Crystal & Symmetry & System & Functional & Remark & Result \\
\hline
a-In-Ga-O (cation ratio In:Ga = 1:1) & - & In atom (bonded to 6 O at 2.07 to 2.45 Å), quenched, defect-free, sample ID 2 & r2SCAN with semicore states & such values missed their lab check, which had only other elements; a learned potential made the glass & ¹¹⁵In quadrupolar coupling constant C_Q -244 MHz \\
HfO2 (polar orthorhombic Pca2₁) doped with Be on 6.25% of the cation sublattice and charge-balanced by vacancies on 3.12% of O sites & - & mechanically free, single Hf30Be2O62 SQS, monodomain, long axis as 1, polarization as 3, sign of P taken from the fluorite reference & r2SCAN+rVV10 & - & e33 (clamped-ion) 0.54 C/m²; e33, ionic part -1.71 C/m²; clamped-ion elastic modulus C33 450 GPa \\
rutile TiO2 & P42/mnm & lanthanum incorporated on the titanium sublattice & HSE06 & not checked against measurements & maximum stable charge state 1 e; lowest charge state that is stable -1 e \\
Si substituting for Ru at the Σ3 (111)[1-10] symmetric tilt grain boundary in CsCl-type RuAl & - & 6.49 solute atoms per nm² & r2SCAN + Landauer transport & this method missed its lab check on pure metals' clean boundaries; the functionals differ widely on the added resistance; may not be converged & increase in resistance-area product over the clean boundary 0.22 fΩ m²; RA product 1.72 fΩ m²; mean electron reflection probability 70.5 %; Landauer conductance per unit area 0.4090 ×10¹⁵ S/m² \\
an isolated pair of neutral Tc and Cs atoms & - & lowest electronic state found, spin-unrestricted & scalar-relativistic Hartree-Fock & unlike r2SCAN's & number of unpaired electrons (n_α − n_β) at r = 0.5 Å 2; number of unpaired electrons (n_α − n_β) at r = 0.6 Å 4; number of unpaired electrons (n_α − n_β) at r = 1.8 Å 2; number of unpaired electrons (n_α − n_β) at r = 2 Å 4; number of unpaired electrons (n_α − n_β) at r = 2.2 Å 4 \\
amorphous In-Ga-Zn oxide (In:Ga:Zn = 3:1:2) & - & O atom (neighbours Ga at 1.89 Å (which has 4 O), Zn at 1.95 Å (4 O), Ga at 1.95 Å (5 O); 2.87 Å from the defect) at an O vacancy (charge +2; the missing O was bonded to 1 In, 1 Ga and 2 Zn; nearest metals Zn at 2.6 Å, Zn at 2.9 Å, Ga at 3.1 Å, In at 3.1 Å and In at 3.4 Å) & HSE06 on r2SCAN geometries & such values missed their lab check; a learned potential made the glass; includes a lasting rearrangement of the glass & NQCC C_Q for ¹⁷O 6.38 MHz; asymmetry η_Q of the quadrupole coupling tensor 0.41 \\
(110) cubic AlMo3 surface & Pm-3n & outer planes as cut: Al2/Mo2/Mo2/Mo2 at depths of 0.0/0.9/1.8/2.6 Å & rev-vdW-DF2 & not checked against measurements & surface formation energy (at mid-range chemical potentials) 2.51 J m⁻²; surface formation energy (Al-poor limit) 2.64 J m⁻²; surface formation energy (Al-rich limit) 2.38 J m⁻² \\
bare Ru(0001) & - & O atom (in MoO2; bonded to Mo) of the adsorbed product of the step MoO2Cl* → MoO2* + Cl* (earlier: MoO2Cl2 dissociates at its bond to Cl), coverage 0.99 per nm² & r2SCAN+rVV10 & the product may have lower forms & d_O-Mo 1.70 Å; Δz above the uppermost heavy atom of the adsorbate-free surface 3.4 Å \\